Calculated properties

V3WSi2C6 (P3m1, trigonal), P3m1 ordering, 33% unlike pairs / r2SCAN (remark: doubtful: the average over energy may be far from the value at the Fermi level itself, and can even change the other way) / density of states within about 0.4 eV of the Fermi energy 0.460 states/eV per atom
Ba2CaScTi2O9 (P-3m1) / r2SCAN / density of states within about 0.4 eV of the Fermi energy 0.480 states/eV per atom
UOsGa5 (P4/mmm, tetragonal), +3% isotropic strain within the (100) plane / optB88-vdW+SOC / density of states within about 0.4 eV of the Fermi energy 0.843 states/eV per atom / maximum local spin moment 1.513 μB / magnitude of the largest atomic orbital magnetic moment 1.587 μB
FePtCuNi2 (Cm, monoclinic), R3m ordering, 40% unlike pairs / PBEsol / density of states within about 0.4 eV of the Fermi energy 1.040 states/eV per atom / spin polarization near the Fermi level -36.83 % / maximum local spin moment 2.701 μB / ΔE relative to the Pm ordered structure (47% unlike pairs) -25.84 meV atom⁻¹
AgSn2Se3 (C2/m, monoclinic), C2/m-ordered / SCAN+rVV10 / density of states within about 0.4 eV of the Fermi energy 0.356 states/eV per atom
TaPt4S7Se3 (P3m1) / r²SCAN+D3(BJ) / density of states within about 0.4 eV of the Fermi energy 0.192 states/eV per atom
LuMnRh2 (Pmmm, orthorhombic) / MS0 / density of states within about 0.4 eV of the Fermi energy 0.476 states/eV per atom / maximum local spin moment 4.056 μB
Y5Ti3N8 (I4/mmm), C2/m order with 58% unlike pairs / TM / density of states within about 0.4 eV of the Fermi energy 0.277 states/eV per atom
Ti5Al4 (P6_3/mcm, hexagonal), using the Zr5Al4 cell parameters / r²SCAN+D3(BJ)-ATM / density of states within about 0.4 eV of the Fermi energy 0.940 states/eV per atom / spin polarization near the Fermi level -2.03 % / maximum local spin moment 0.935 μB
Ag2SnGeSi2P6 (P1, triclinic), P1 ordering, 43% unlike pairs / r²SCAN-L / density of states within about 0.4 eV of the Fermi energy 0.105 states/eV per atom
Fe3Sn4 (C2/m, monoclinic), at a pressure of 4.5 GPa / PBEsol / density of states within about 0.4 eV of the Fermi energy 0.699 states/eV per atom / maximum local spin moment 1.998 μB
Ga5B3N7As (P3m1, trigonal) / rVV10 / density of states within about 0.4 eV of the Fermi energy 0.110 states/eV per atom